formula & system & functional & remark & R(H-C) in the transition-state geometry, new bond [angstrom] & R(Si-O) in the transition-state geometry, new bond [angstrom] & R(O-H) in the transition-state geometry, bond broken [angstrom] & R(Si-C) in the transition-state geometry, bond broken [angstrom] & lower bound on the magnitude of the imaginary frequency at the transition state [cm⁻¹] \\
\hline
a-SiO$_{2}$ surface, OH coverage 4.1 nm⁻² & reaction O-H* + Si(nPr)(OMe)3 → O-Si(OMe)3* + C3H8 (first ligand exchange), 1.45 nm² cell & r2SCAN+rVV10 & one patch of a glass that a learned potential made & 1.33 & 1.95 & 1.25 & 2.11 & 1042 \\